Computed values

With HSE06, we obtain for C9H9N3O2S2 in P-1 a computed direct band gap of 4.36 eV and a computed Eg^SOC of 4.30 eV.
Calculations on C12H20S6 in I41/a with HSE06 yield a computed direct band gap of 4.72 eV and a computed Eg^SOC of 4.65 eV.